{"compound": "HfFI3 + HF → HfF2I2 + HI (gas-phase protonolysis)", "method": "ωB97X-D3(BJ)", "new Hf–F bond length in the first product [Å]": 1.89, "Mayer bond order of the new Hf-F bond in the first product": 1.05, "Hirshfeld atomic charge of hafnium in product 1 [e]": 0.72, "d(H–I) of the new bond in the second product [Å]": 1.61, "Mayer's bond order for the new hydrogen-iodine bond in the second-listed product": 0.99}
{"compound": "metathesis reaction HfH2F2 + SiH4 → HfH3F + SiH3F in the gas phase", "method": "ωB97X-D3(BJ)", "bond length r(Hf–F) (reactant 1, reacting bond) [Å]": 1.89, "MBO of the reacting Hf–F bond in reactant 1": 1.01, "Hirshfeld atomic charge on hafnium in reactant 1 [e]": 0.87, "d(Si–H) of the reacting bond in the second reactant [Å]": 1.48, "Mayer bond order of the reacting Si-H bond in the second reactant": 0.96, "Hirshfeld charge of the silicon atom in the second reactant [e]": 0.29}